DFT results

Formula, Space group, System, Functional, Bader charge of the Ta atom (defect charge +4) [e], Bader charge of the Ta atom (defect charge +3) [e], Bader charge of the Ta atom (defect charge +2) [e], Bader charge of the Ta atom (defect charge +1) [e], Bader charge of the Ta atom (defect charge 0) [e]
ordered Mg0.5Zn0.5Se, P-4m2, "Ta interstitial, an ordered alloy", r2SCAN+rVV10, 1.53, 1.43, 1.13, 1.10, 1.18